DFT results

With MACE-MPA-0 (machine-learned potential), we obtain for Rb₂Cd₂OSeS [P1̄, No. 2] a Hill-averaged shear modulus G_H of 11.55 GPa, a Hill Young's modulus E_H of 29.57 GPa, a highest Γ-point phonon frequency of the simulation cell of 513.0 1/cm, an energy of mixing ΔE_mix (reference states: Rb₂Cd₂OSe₂ and Rb₂Cd₂OS₂, both in space group C2/m) of -0.599 meV/atom, a Hill-averaged Poisson ratio of 0.280 and a polycrystalline longitudinal sound velocity of 2.891 km/s.
Calculations on In₃AlAs₂Sb₂ [R3m, No. 160] with SevenNet-l3i5+D3(BJ) (machine-learned potential) yield a Hill-averaged shear modulus G_H of 16.40 GPa, a Hill Young's modulus E_H of 44.28 GPa, a c11 of 71.62 GPa, a c12 of 38.31 GPa, a c13 of 34.51 GPa and a c33 of 86.95 GPa.
Calculations on BaAgSbSe₃ [P2₁/m, No. 11] with DFT (PBEsol) yield a Hill-averaged shear modulus G_H of 20.90 GPa, a Hill Young's modulus E_H of 53.33 GPa, a Hill-averaged Poisson ratio of 0.276, a polycrystalline longitudinal sound velocity of 3.311 km/s and a speed of sound (shear waves, polycrystal) of 1.842 km/s.
With DFT (r2SCAN), we obtain for RbNbI6 [R-3] a Hill-averaged shear modulus G_H of 3.91 GPa, a Hill Young's modulus E_H of 10.24 GPa, a c11 of 11.63 GPa, a c12 of 4.98 GPa, a c13 of 7.95 GPa and a c33 of 20.47 GPa.
With PET-OMat-S (machine-learned potential), we obtain for Ni5Pt3Si4 [I-42m] a Hill-averaged shear modulus G_H of 46.58 GPa, a Hill Young's modulus E_H of 129.2 GPa, a highest Γ-point phonon frequency of the simulation cell of 406.4 1/cm, a Hill-averaged Poisson ratio of 0.387, a polycrystalline longitudinal sound velocity of 5.031 km/s and a speed of sound (shear waves, polycrystal) of 2.161 km/s.
Calculations on Sc₄TiIr₅ [P4/mmm, No. 123] with PET-OMAD-S (machine-learned potential) yield a Hill-averaged shear modulus G_H of 63.43 GPa, a Hill Young's modulus E_H of 169.5 GPa, a c11 of 256.2 GPa, a c12 of 108.4 GPa, a c13 of 155.3 GPa and a c33 of 199.9 GPa.
With SevenNet-l3i5 (machine-learned potential), we obtain for Sc₃AlO [Pmmm, No. 47] (remark: doubtful: it relaxed to a cell whose proportions differ from the given one's by over 8%) a Hill-averaged shear modulus G_H of 30.11 GPa, a Hill Young's modulus E_H of 80.11 GPa, a Hill-averaged Poisson ratio of 0.330, a polycrystalline longitudinal sound velocity of 5.898 km/s, a speed of sound (shear waves, polycrystal) of 2.970 km/s and a θ_D^el of 383.4 K.
Calculations on TaNb₃Ni₂Si₄ [Cm, No. 8] with MACE-MPA-0 (machine-learned potential) yield a Hill-averaged shear modulus G_H of 128.4 GPa, a Hill Young's modulus E_H of 322.7 GPa, a highest Γ-point phonon frequency of the simulation cell of 411.6 1/cm, an energy of mixing ΔE_mix (reference states: Nb₂NiSi₂ and Ta₂NiSi₂, both in space group Immm) of 1.931 meV/atom, a Hill-averaged Poisson ratio of 0.256 and a polycrystalline longitudinal sound velocity of 6.956 km/s.
With PET-OMat-S+D3(BJ) (machine-learned potential), we obtain for chalcopyrite MgSiP₂ [I4̄2d, No. 122] a Hill-averaged shear modulus G_H of 32.50 GPa, a Hill Young's modulus E_H of 85.41 GPa, a c11 of 127.8 GPa, a c12 of 57.95 GPa, a c13 of 66.57 GPa and a c33 of 76.27 GPa.
With SevenNet-0 (machine-learned potential), we obtain for Hf2ZrCoNi2Al3 [Amm2] a Hill-averaged shear modulus G_H of 13.95 GPa, a Hill Young's modulus E_H of 40.31 GPa, a highest Γ-point phonon frequency of the simulation cell of 303.5 1/cm, an energy of mixing ΔE_mix (reference states: Zr₃CoNi₂Al₃ and Hf₃CoNi₂Al₃, both in space group P6̄2m) of -1.124 meV/atom, a Hill-averaged Poisson ratio of 0.445 and a polycrystalline longitudinal sound velocity of 4.125 km/s.
With hybrid DFT (HSE06), we obtain for CsRbPdH2 [Cmcm] a Hill-averaged shear modulus G_H of 6.05 GPa, a Hill Young's modulus E_H of 15.85 GPa, an energy of mixing ΔE_mix (reference states: Cs₂PdH₂ and Rb₂PdH₂, both in space group I4/mmm) of 5.325 meV/atom, a Hill-averaged Poisson ratio of 0.309, a polycrystalline longitudinal sound velocity of 2.293 km/s and a speed of sound (shear waves, polycrystal) of 1.206 km/s.
With MACE-MPA-0 (machine-learned potential), we obtain for Nb₂Ni [I4/mcm, No. 140] a Hill-averaged shear modulus G_H of 48.07 GPa, a Hill Young's modulus E_H of 133.3 GPa, a c11 of 264.6 GPa, a c12 of 193.2 GPa, a c13 of 144.7 GPa and a c33 of 265.9 GPa.
With DFT (r2SCAN), we obtain for In₃AlGa₂Sb₆ [P31m, No. 157] a Hill-averaged shear modulus G_H of 26.38 GPa, a Hill Young's modulus E_H of 66.71 GPa, an energy of mixing ΔE_mix (reference states: InGaSb₂ and InAlSb₂, both in space group P3m1) of 1.593 meV/atom, a Hill-averaged Poisson ratio of 0.265, an empirically estimated Vickers hardness of 3.983 GPa and a polycrystalline longitudinal sound velocity of 3.923 km/s.
Calculations on LaPt₄Ni [P6/mmm, No. 191] with PET-OMat-S (machine-learned potential) yield a Hill-averaged shear modulus G_H of 73.24 GPa, a Hill Young's modulus E_H of 191.8 GPa, a c11 of 256.9 GPa, a c12 of 119.6 GPa, a c13 of 116.2 GPa and a c33 of 295.5 GPa.
With PET-OMat-S (machine-learned potential), we obtain for HfZrTi₂C₂N₂ [C2/m, No. 12] a Hill-averaged shear modulus G_H of 160.6 GPa, a Hill Young's modulus E_H of 394.5 GPa, a highest Γ-point phonon frequency of the simulation cell of 684.1 1/cm, an energy of mixing ΔE_mix (reference states: HfTi₃C₂N₂ and HfZr₃C₂N₂, both in space group R3̄m) of 35.38 meV/atom, a Hill-averaged Poisson ratio of 0.228 and a polycrystalline longitudinal sound velocity of 7.677 km/s.
With PET-MAD-S 1.6+D3(BJ) (machine-learned potential), we obtain for Y₂In₂SeS₅ [Cm, No. 8] a Hill-averaged shear modulus G_H of 18.34 GPa, a Hill Young's modulus E_H of 47.21 GPa, a highest Γ-point phonon frequency of the simulation cell of 378.8 1/cm, an energy of mixing ΔE_mix (reference states: YInSe₃ and YInS₃, both in space group P3m1) of 14.57 meV/atom and a Hill-averaged Poisson ratio of 0.287.
With hybrid DFT (HSE06), we obtain for Zn3NiO4 [Cmmm] (remark: not the ground state) a Hill-averaged shear modulus G_H of 81.58 GPa, a Hill Young's modulus E_H of 214.6 GPa, a maximum local spin moment of 1.737 μ_B, a Hill-averaged Poisson ratio of 0.315, a polycrystalline longitudinal sound velocity of 6.626 km/s and a speed of sound (shear waves, polycrystal) of 3.441 km/s.
With PET-OMat-S (machine-learned potential), we obtain for MgZn₃La₄Sn₄ [C2/m, No. 12] a Hill-averaged shear modulus G_H of 29.44 GPa, a Hill Young's modulus E_H of 74.56 GPa, a highest Γ-point phonon frequency of the simulation cell of 237.0 1/cm, an energy of mixing ΔE_mix (reference states: MgLaSn and ZnLaSn, both in space group I4/mmm) of 4.49 meV/atom, a Hill-averaged Poisson ratio of 0.266 and a polycrystalline longitudinal sound velocity of 3.817 km/s.
Calculations on CoNi7 [Fm-3m] with MEAM (force field) yield a Hill-averaged shear modulus G_H of 94.16 GPa, a Hill Young's modulus E_H of 243.3 GPa, a c11 of 272.8 GPa, a c12 of 156.1 GPa, a c44 of 129.8 GPa and a highest Γ-point phonon frequency of the simulation cell of 320.5 1/cm.
Calculations on AgAu₅Cu [Imm2, No. 44] with PET-OMat-S (machine-learned potential) yield a Hill-averaged shear modulus G_H of 16.45 GPa, a Hill Young's modulus E_H of 47.30 GPa, a highest Γ-point phonon frequency of the simulation cell of 148.4 1/cm, a Hill-averaged Poisson ratio of 0.438, a polycrystalline longitudinal sound velocity of 3.047 km/s and a speed of sound (shear waves, polycrystal) of 1.013 km/s.
With PET-OMat-S (machine-learned potential), we obtain for ThTlAuSeS₂ [Cmcm, No. 63] a Hill-averaged shear modulus G_H of 9.06 GPa, a Hill Young's modulus E_H of 24.03 GPa, a highest Γ-point phonon frequency of the simulation cell of 292.4 1/cm, an energy of mixing ΔE_mix (reference states: ThTlAuSe₃ and ThTlAuS₃, both in space group Cmcm) of 3.541 meV/atom, a Hill-averaged Poisson ratio of 0.326 and a polycrystalline longitudinal sound velocity of 2.148 km/s.
Calculations on Mg₃CdTi₄N₈ [P1, No. 1] with PET-OMat-S+D3(BJ) (machine-learned potential) yield a Hill-averaged shear modulus G_H of 49.88 GPa, a Hill Young's modulus E_H of 133.9 GPa, a highest Γ-point phonon frequency of the simulation cell of 784.6 1/cm, a Hill-averaged Poisson ratio of 0.343, a polycrystalline longitudinal sound velocity of 7.218 km/s and a speed of sound (shear waves, polycrystal) of 3.530 km/s.
With PET-MAD-S 1.6 (machine-learned potential), we obtain for Zr₂Pt₂AlBi [I4̄2d, No. 122] a Hill-averaged shear modulus G_H of 46.68 GPa, a Hill Young's modulus E_H of 125.1 GPa, a c11 of 190.1 GPa, a c12 of 102.3 GPa, a c13 of 98.33 GPa and a c33 of 196.5 GPa.
With rigid-ion Morse (force field), we obtain for BaMg2Ti2O7 [Cmm2] a Hill-averaged shear modulus G_H of 63.87 GPa, a Hill Young's modulus E_H of 163.9 GPa, a highest Γ-point phonon frequency of the simulation cell of 820.8 1/cm, a Hill-averaged Poisson ratio of 0.283, a polycrystalline longitudinal sound velocity of 6.806 km/s and a speed of sound (shear waves, polycrystal) of 3.743 km/s.